DFT results

We ran r²SCAN on AlBTa4 (space group No. 124) and found that its electrons per atom (filled shells, Ta 5d) is 4.0, its band centre from the Fermi level (filled shells, Ta 5d) is -2.23 eV, its electrons per atom (filled shells, Al 3p) is 2.4, its band centre from the Fermi level (filled shells, Al 3p) is -3.16 eV, its electrons per atom (filled shells, B 2p) is 2.6 and its band centre from the Fermi level (filled shells, B 2p) is -3.54 eV.
When NiRuSc (space group No. 74) is calculated with r²SCAN, the states at the Fermi level per eV per atom of its element (Sc 3d) is 0.55, the states at the Fermi level per eV per atom of its element (Ni 3d) is 0.80 and the states at the Fermi level per eV per atom of its element (Ru 4d) is 0.80.